First-principles data

With GGA-PBEsol, we obtain for a substitutional Bi impurity at the S site (Bi_S) in Ag2CdSnS4 in No. 121 (1 in 16) a substitution energy of 1.71 eV. With GGA-PBEsol, we obtain for a substitutional P impurity at the S site (P_S) (site 2 of 2) in Y4AlS3 in No. 65 (1 in 12) a substitution energy of 0.88 eV. Calculations on a substitutional Hf impurity at the Ti site (Hf_Ti) in Zr2TiGeO8 in No. 21 (1 in 4) with GGA-PBEsol yield a substitution energy of -1.20 eV. With HSE, we obtain for a substitutional Sr impurity at the K site (Sr_K) in ordered Cs0.5K0.5InPb in No. 99 (1 in 4) (remark: doubtful) a substitution energy of -0.57 eV.